Calculated properties

## zinc blende ZnO co-doped with 4.17% Na and 4.17% Y on the cation sites, zero external stress, random alloy modelled by one Zn44Na2Y2O48 SQS
r2SCAN+rVV10 results
effective coordination of O atoms: 3.9
average bond length of O: 1.977 Å

## monoclinic (P21/c) Hf0.5Zr0.5O2 with Tb on 18.8% of the cation sites and compensating vacancies on 4.69% of the O sites, stress-free, one quasi-random Hf13Zr13Tb6O61 cell
r2SCAN+rVV10 results
effective coordination of O atoms: 3.3
average bond length of O: 2.146 Å